First-principles data

Na2Zn7Sn2As8 (No. 137)
functional: r²SCAN+rVV10
weighted surface energy γ̄ (Wulff shape): 0.59 J m-2
area fraction of the dominant facet family in the Wulff shape: 43 %
ECS flatness: 2.08
elongation of the equilibrium morphology: 1
sphericity of the equilibrium crystal shape: 0.83
E_form (5 nm NP): -0.199 eV atom⁻¹

Ta4Ni2Pt3 (Cmmm)
functional: r²SCAN
B_0: 260 GPa

NbNi6Si (No. 221)
functional: PBEsol
B_0: 234 GPa

WGe (No. 123)
functional: r²SCAN
modulus of rigidity (G): 145 GPa
E-modulus: 357 GPa

La2Tm3Ru2 (No. 139)
functional: r²SCAN
V/N: 25 Å³ per atom

La3AlO6 (No. 36)
functional: HSE06
theoretical minimum direct band gap: 5.85 eV
theoretical E_gap with SO coupling: 5.79 eV

Rh5Pt2 (No. 166)
functional: r²SCAN
heat of formation: 0.0 eV atom⁻¹

Li7BiS2(110) surface (No. 92)
functional: r²SCAN+rVV10
surface energy σ: 0.7 J m-2

Pd3S2 (No. 155)
functional: RPBE
remark: on (10−14)
double-layer capacitance (RPBE): 13.2 μF/cm²
potential of zero charge (RPBE): 0.42 V

AgAu2NbTe4 (No. 111)
functional: r²SCAN+rVV10
mass density: 7.53 g/cc
energy above the convex hull of competing phases: 19 meV atom⁻¹
cohesive energy per atom: 3.69 eV atom⁻¹

RbCaAu2As2 (No. 194), neutral calcium vacancy
functional: r²SCAN
net magnetic moment of the vacancy supercell relative to the pristine supercell: 0.00 μB

Ca2Sc2O5 (P-3m1)
functional: HSE06
theoretical minimum direct band gap: 5.40 eV

Hf35TlSn3GeC28Sb10 (No. 146)
functional: r²SCAN
B_0: 53 GPa

GeV2O4(OH)2 (No. 62)
functional: r²SCAN+U
V/N: 10 Å³ per atom

CsGaO2 (No. 122)
functional: r²SCAN+rVV10
B_0: 77 GPa

AcAsS(001) surface (No. 62)
functional: r²SCAN
IP: 4.9 eV

BeNiAl4O8 (No. 166)
functional: r²SCAN+U
heat of formation: -3.0 eV atom⁻¹

Re6C2N (No. 189)
functional: r²SCAN
theoretical energy gap: 0.0 eV

Li2SrCdAs2 (P-3m1)
functional: r²SCAN+rVV10
heat of formation: -0.9 eV atom⁻¹

ScHf7N10 (No. 6)
functional: r²SCAN
mass density: 10.48 g/cc
energy above the convex hull of competing phases: 52 meV atom⁻¹
cohesive energy per atom: 7.23 eV atom⁻¹
total DOS at the Fermi energy: 0.19 per eV per atom

Na2FeAlO4 (No. 20)
functional: r²SCAN+U
heat of formation: -2.3 eV atom⁻¹

Ho2Ni2Al (No. 71)
functional: r²SCAN
modulus of rigidity (G): 40 GPa
E-modulus: 106 GPa

Co13Ir2 (No. 2)
functional: r²SCAN
V/N: 11 Å³ per atom

InSiAsO6 (No. 149)
functional: DD-r²SCANH with spin-orbit coupling
bandgap difference (lowest direct − fundamental, DD-r2SCANH): 0.19 eV